a-In–Ga–Zn–O with cation ratio In:Ga:Zn = 3:1:2, Zn atom (neighbours O at 1.93, 1.99, 2.02 and 2.10 Å; H at 1.90 Å; nearest metal Zn at 2.89 Å; 1.9 Å from the defect) at interstitial H (charge 0; as H on metal; nearest metals Zn at 1.7 Å, Zn at 1.9 Å, In at 2.7 Å, Ga at 3.1 Å and In at 3.3 Å) by HSE06 on r2SCAN geometries (remark: a learned potential made the glass; the structure isn't a minimum in HSE06; the isotropic part lacks core polarization; this form is never the stable one in HSE06) -> zinc-67 isotropic hyperfine constant -38.9 MHz, zinc-67 principal hyperfine parameter A of smallest magnitude -29.2 MHz, intermediate-magnitude ⁶⁷Zn A-tensor principal component -41.1 MHz, largest-magnitude principal value of the ⁶⁷Zn hyperfine tensor -46.5 MHz
a-In–Ga–Zn–O with cation ratio In:Ga:Zn = 5:1:6, Zn atom (neighbours O at 1.90, 1.92 and 1.92 Å; nearest metal In at 2.73 Å; 1.96 Å from the defect) at an O vacancy (charge +1; the missing O was bonded to 2 In and 2 Zn; nearest metals Zn at 2.0 Å, In at 2.0 Å, In at 2.1 Å, Zn at 2.2 Å and Zn at 3.1 Å) by LAK on r2SCAN geometries (remark: not checked against measurements; a learned potential made the glass; it may ionize in a larger cell; the isotropic part lacks core polarization; this form is never the stable one in HSE06) -> zinc-67 isotropic hyperfine constant 163 MHz, zinc-67 principal hyperfine parameter A of smallest magnitude 152 MHz, intermediate-magnitude ⁶⁷Zn A-tensor principal component 153 MHz, largest-magnitude principal value of the ⁶⁷Zn hyperfine tensor 184 MHz
amorphous Ga-Zn oxide (Ga:Zn = 1:2), Zn atom (neighbours O at 1.93, 1.97, 2.07 and 2.07 Å; nearest metal Ga at 2.87 Å; 1.84 Å from the defect) at an O vacancy (charge +1; the missing O was bonded to 2 Ga and 1 Zn; nearest metals Zn at 1.8 Å, Ga at 1.9 Å, Ga at 2.3 Å, Zn at 2.8 Å and Ga at 3.4 Å) by HSE06 on r2SCAN geometries (remark: not checked against measurements; a learned potential made the glass; it may ionize in a larger cell; the isotropic part lacks core polarization; this form is never the stable one in HSE06) -> zinc-67 isotropic hyperfine constant 39.5 MHz, zinc-67 principal hyperfine parameter A of smallest magnitude 36.3 MHz, intermediate-magnitude ⁶⁷Zn A-tensor principal component 38.7 MHz, largest-magnitude principal value of the ⁶⁷Zn hyperfine tensor 43.4 MHz
amorphous Ga-Zn mixed oxide with a molar Ga-to-Zn ratio of 1:5, Zn atom (neighbours O at 1.95, 2.00 and 2.03 Å; nearest metal Zn at 2.76 Å; 1.91 Å from the defect) with the most spin in its sphere at an O vacancy (charge +1; the missing O was bonded to 4 Zn; nearest metals Zn at 1.8 Å, Zn at 1.9 Å, Zn at 2.4 Å, Zn at 3.0 Å and Zn at 3.1 Å) by LAK on r2SCAN geometries (remark: not checked against measurements; a learned potential made the glass; the isotropic part lacks core polarization; this form is never the stable one in HSE06) -> zinc-67 isotropic hyperfine constant 318 MHz, zinc-67 principal hyperfine parameter A of smallest magnitude 306 MHz, intermediate-magnitude ⁶⁷Zn A-tensor principal component 307 MHz, largest-magnitude principal value of the ⁶⁷Zn hyperfine tensor 340 MHz
a-InGaZnO4 (cooling rate 3 K/ps), Zn atom (neighbours O at 1.94, 2.04 and 2.06 Å; nearest metal Ga at 2.88 Å; 1.97 Å from the defect) at an O vacancy (charge +1; the missing O was bonded to 1 In, 1 Ga and 2 Zn; nearest metals Ga at 1.9 Å, Zn at 2.0 Å, Zn at 2.3 Å, In at 2.5 Å and Zn at 3.0 Å) by LAK on r2SCAN geometries (remark: not checked against measurements; a learned potential made the glass; the isotropic part lacks core polarization; this form is never the stable one in HSE06) -> zinc-67 isotropic hyperfine constant 128 MHz, zinc-67 principal hyperfine parameter A of smallest magnitude 120 MHz, intermediate-magnitude ⁶⁷Zn A-tensor principal component 122 MHz, largest-magnitude principal value of the ⁶⁷Zn hyperfine tensor 142 MHz
amorphous In-Zn oxide (In:Zn = 1:3), Zn atom (neighbours O at 1.98, 2.00, 2.02 and 2.04 Å; H at 1.77 Å; nearest metal Zn at 3.00 Å; 1.77 Å from the defect) at an O vacancy holding two H (charge +1; as two H on metals; the missing O was bonded to 4 Zn; nearest metals Zn at 1.7 Å, Zn at 2.0 Å, Zn at 2.5 Å, Zn at 3.2 Å and Zn at 3.5 Å) by LAK on r2SCAN geometries (remark: a learned potential made the glass; the structure isn't a minimum in HSE06; the isotropic part lacks core polarization; this form is never the stable one in HSE06) -> zinc-67 isotropic hyperfine constant -46.9 MHz, zinc-67 principal hyperfine parameter A of smallest magnitude -33.3 MHz, intermediate-magnitude ⁶⁷Zn A-tensor principal component -43.7 MHz, largest-magnitude principal value of the ⁶⁷Zn hyperfine tensor -63.9 MHz
a-In–Ga–Zn–O with cation ratio In:Ga:Zn = 1:3:2, Zn atom (neighbours O at 1.92, 1.93, 1.96 and 2.08 Å; nearest metal Zn at 2.78 Å; 3.02 Å from the defect) at interstitial H (charge 0; as H on metal; nearest metals In at 2.2 Å, Ga at 2.7 Å, Ga at 2.9 Å, Zn at 3.0 Å and Zn at 3.0 Å) by DFT-r2SCAN (remark: a learned potential made the glass; the isotropic part lacks core polarization; this form is never the stable one in HSE06) -> zinc-67 isotropic hyperfine constant -4.8 MHz, zinc-67 principal hyperfine parameter A of smallest magnitude -4.5 MHz, intermediate-magnitude ⁶⁷Zn A-tensor principal component -4.8 MHz, largest-magnitude principal value of the ⁶⁷Zn hyperfine tensor -5.0 MHz
a-In–Ga–Zn–O with cation ratio In:Ga:Zn = 1:3:6, Zn atom (neighbours O at 1.90, 2.00 and 2.00 Å; nearest metal Zn at 2.84 Å; 1.88 Å from the defect) at an O vacancy (charge +1; the missing O was bonded to 1 Ga and 3 Zn; nearest metals Zn at 1.7 Å, Zn at 1.9 Å, Zn at 2.2 Å, Zn at 2.9 Å and Ga at 2.9 Å) by LAK on r2SCAN geometries (remark: not checked against measurements; a learned potential made the glass; the isotropic part lacks core polarization; this form is never the stable one in HSE06) -> zinc-67 isotropic hyperfine constant 91.0 MHz, zinc-67 principal hyperfine parameter A of smallest magnitude 83.0 MHz, intermediate-magnitude ⁶⁷Zn A-tensor principal component 86.0 MHz, largest-magnitude principal value of the ⁶⁷Zn hyperfine tensor 103 MHz